Computed values

formula & space group & case & functional & result \\
\hline
V$_{3}$Mn$_{3}$SnPb & P$\bar{6}$m2, hexagonal & 1 + 1 superlattice & PBE & D(E) averaged from about 0.4 eV below to about 0.4 eV above E$_{F}$ 0.848 states/eV per atom; near-E$_{F}$ spin polarization 20.49 %; maximum spin magnetic moment on a single atom 1.290 μB \\
NbSiC2 & P63mc & - & PBEsol & D(E) averaged from about 0.4 eV below to about 0.4 eV above E$_{F}$ 0.398 states/eV per atom \\
LiCdB$_{2}$ & P$\bar{6}$m2, hexagonal & 1 + 1 superlattice & PBEsol & D(E) averaged from about 0.4 eV below to about 0.4 eV above E$_{F}$ 0.245 states/eV per atom \\
ordered Sn$_{0.5}$Si$_{0.25}$Ge$_{0.25}$ & P2/m, monoclinic & 1 + 1 superlattice & PBE & D(E) averaged from about 0.4 eV below to about 0.4 eV above E$_{F}$ 0.216 states/eV per atom \\
RuOs & P-6m2 & 1 + 1 superlattice & PBEsol & D(E) averaged from about 0.4 eV below to about 0.4 eV above E$_{F}$ 0.697 states/eV per atom; isotropically averaged Drude plasma energy 8.556 eV; ω$_{p}$ (basal plane) 8.139 eV; Drude plasma energy ħω_p along the c axis 9.335 eV; orientationally averaged ρλ figure of merit 5.088 10⁻¹⁶ Ω m²; ρλ perpendicular to the c-axis 5.769 10⁻¹⁶ Ω m² \\
PtAg$_{4}$ & R$\bar{3}$m, rhombohedral & - & PBE & D(E) averaged from about 0.4 eV below to about 0.4 eV above E$_{F}$ 0.331 states/eV per atom \\
Sb$_{3}$AlP$_{4}$ & Pmm2, orthorhombic & - & LDA & D(E) averaged from about 0.4 eV below to about 0.4 eV above E$_{F}$ 0.223 states/eV per atom \\
In2MnNi & P4/mmm & - & PW91 & D(E) averaged from about 0.4 eV below to about 0.4 eV above E$_{F}$ 0.580 states/eV per atom; near-E$_{F}$ spin polarization -19.26 %; maximum spin magnetic moment on a single atom 3.328 μB \\
ZrTaN2 & C2/m & - & WC & D(E) averaged from about 0.4 eV below to about 0.4 eV above E$_{F}$ 0.338 states/eV per atom \\
TiTaSi$_{4}$ & F222, orthorhombic & - & rev-vdW-DF2 & D(E) averaged from about 0.4 eV below to about 0.4 eV above E$_{F}$ 0.287 states/eV per atom \\
TaSbNb$_{2}$C$_{2}$S$_{2}$ & Pmm2, orthorhombic & 1 + 1 superlattice & AM05 & D(E) averaged from about 0.4 eV below to about 0.4 eV above E$_{F}$ 0.318 states/eV per atom \\
Nb$_{4}$CNO$_{2}$ & R$\bar{3}$m, rhombohedral & 1 + 1 superlattice & r2SCAN & D(E) averaged from about 0.4 eV below to about 0.4 eV above E$_{F}$ 0.393 states/eV per atom \\